DFT results

Hf5Sc(20-21) slab (#189) by r2SCAN meta-GGA -> work function 3.42 eV